Simulation summary

transition-state theory on r²SCAN+rVV10 predicts that one N atom on free-standing monolayer 1H-MoS2 lacking two S atoms, one from each face and as near each other as possible (remark: not checked against measurements; bonds of the sheet break open; only between two bound sites, not for getting free; leaving the opening costs more; rough, by a factor of ten or more; no tunnelling) has a decadic logarithm of the rate coefficient in s⁻¹ for surmounting the through-sheet barrier from the landing site at 25 °C of 8.1, a log10(A / s⁻¹) for passage through the sheet from the landing site at 25 °C of 13.2, a decadic logarithm of the rate coefficient in s⁻¹ for surmounting the through-sheet barrier from the landing site at 400 °C of 10.9 and a log10(A / s⁻¹) for passage through the sheet from the landing site at 400 °C of 13.1.